First-principles data

V6N (P-31m), on the lattice of Mn6N by HSE => density of states within about 0.2 eV of the Fermi energy 0.851 states/eV per atom